First-principles data

Calculations on PbMnC₂O₆ (R-3m, #166) with PBEsol+DMFT yield a largest lasting moment of a d shell in the paramagnet of 4.822 μB and a largest instantaneous moment of a d shell of 4.840 μB.